Simulation summary

We ran r2SCAN+U+rVV10 on KLiCrCl6 (No. 5) and found that its volume is 25 Å³/atom. We ran r2SCAN+rVV10 on CeUPo4 (Imm2) and found that its volume is 35 Å³/atom.